Computed values

crystal & system & functional & remark & result \\
\hline
amorphous In-Ga mixed oxide with a molar In-to-Ga ratio of 3:1 & In atom (bonded to 5 O at 2.07 to 2.26 Å) (the lower in coupling of 2 such), quenched structure 8, no defects & DFT-r2SCAN & such values missed their lab check, which had only other elements; a learned potential made the glass & ¹¹⁵In NQCC (C_Q) -200 MHz; quadrupolar asymmetry parameter ηQ 0.80 \\
amorphous In-Zn mixed oxide with a molar In-to-Zn ratio of 1:2 & In atom (bonded to 5 O; 3.71 Å from the defect) at an O vacancy holding two H (charge 0; as two H on metals; the missing O was bonded to 2 In and 1 Zn; nearest metals Zn at 1.8 Å, In at 1.9 Å, In at 2.4 Å, In at 3.1 Å and Zn at 3.6 Å) & LAK on r²SCAN geometries & such values missed their lab check, which had only other elements; a learned potential made the glass & ¹¹⁵In NQCC (C_Q) 146 MHz \\
non-crystalline In–Ga–Zn oxide with [In]:[Ga]:[Zn] = 4:1:1 & In atom (bonded to 5 O; 3.02 Å from the defect) at interstitial H (charge +1; as a hydroxyl; nearest metals Ga at 2.7 Å, In at 2.7 Å, In at 2.8 Å, In at 2.9 Å and In at 3.0 Å) & LAK on r²SCAN geometries & such values missed their lab check, which had only other elements; a learned potential made the glass; includes a lasting rearrangement of the glass & ¹¹⁵In NQCC (C_Q) 221 MHz \\
non-crystalline In–Ga–Zn oxide with [In]:[Ga]:[Zn] = 5:1:6 & In atom (bonded to 6 O at 2.03 to 2.35 Å), quenched structure 5, no defects & DFT-r2SCAN & such values missed their lab check, which had only other elements; a learned potential made the glass & ¹¹⁵In NQCC (C_Q) -216 MHz; quadrupolar asymmetry parameter ηQ 0.83 \\